When a neutral Sb vacancy (site 2 of 4) in In6AlSb7 in I-4m2 (28-atom cell, from the pure elements) is calculated with hybrid DFT (HSE06) (remark: doubtful: it includes the strain energy of another functional's geometry), the formation energy E_f is 2.5 eV.

When the neutral point defect V_{Si} in Zr3Co4Ge2Si2 in Immm (relative to the pure elements, supercell of 33 atoms) is calculated with SevenNet-0 (machine-learned potential), the formation energy E_f is 3.2 eV.

We ran DFT (r2SCAN) on a neutral U-on-Co antisite in UCoGa5 in P4/mmm (28-atom cell, from the pure elements) (remark: doubtful: it includes the strain energy of another functional's geometry) and found that its formation energy E_f is 3.9 eV.

When the neutral point defect Cu_{i} in SnSi11 in P31m (36-atom host supercell, Sn-rich regime) is calculated with MACE-MPA-0 (machine-learned potential), the formation energy E_f is 1.0 eV.

We ran r²SCAN+D3(BJ)-ATM on the neutral point defect Rh_{Ti} in Ti2Rh9Zn in P4/mmm (relative to the pure elements, supercell of 48 atoms) and found that its formation energy E_f is 2.6 eV.

When the neutral point defect V_{In} (site 1 of 2) in Sr9In3O2 in P-3m1 (relative to the pure elements, supercell of 28 atoms) is calculated with DFT (r2SCAN), the formation energy E_f is 2.1 eV.

We ran DFT (r2SCAN) on the neutral point defect Sc_{In} (site 2 of 3) in Sc3In3AlN7 in R3m (relative to the pure elements, supercell of 42 atoms) and found that its formation energy E_f is -4.6 eV.

When the neutral point defect C_{Ge} (site 3 of 3) in Si6CGe5 in P1 (relative to the pure elements, supercell of 36 atoms) is calculated with DFT (LDA) (remark: doubtful: it includes the strain energy of another functional's geometry), the formation energy E_f is 1.5 eV.